{"compound": "La3NTe3", "space_group": "P21/c", "method": "r2SCAN+rVV10", "electrons per atom (filled shells, La 5d)": 1.8, "band centre from the valence band top (filled shells, La 5d) [eV]": -2.62, "electrons per atom (filled shells, La 4f)": 0.2, "band centre from the valence band top (filled shells, La 4f) [eV]": -1.44, "electrons per atom (filled shells, N 2p)": 3.8, "band centre from the valence band top (filled shells, N 2p) [eV]": -1.99}
{"compound": "YbPdH3", "space_group": "Pm-3m", "method": "r²SCAN", "electrons per atom (filled shells, Yb 5d)": 1.7, "band centre from the Fermi level (filled shells, Yb 5d) [eV]": -4.97, "electrons per atom (filled shells, Yb 4f)": 13.8, "band centre from the Fermi level (filled shells, Yb 4f) [eV]": -0.28, "electrons per atom (filled shells, Pd 4d)": 9.3, "band centre from the Fermi level (filled shells, Pd 4d) [eV]": -4.37}
{"compound": "Ba2YCr2F11 (barium yttrium chromium fluoride)", "space_group": "P32", "method": "r2SCAN+U", "electrons per atom (filled shells, F 2p)": 5.6, "band centre from the valence band top (filled shells, F 2p) [eV]": -5.32}
{"compound": "Hf2Cr4Zn3C3 (hafnium chromium zinc carbide)", "space_group": "C2/c", "method": "r²SCAN", "electrons per atom (filled shells, C 2p)": 3.3, "band centre from the Fermi level (filled shells, C 2p) [eV]": -4.38}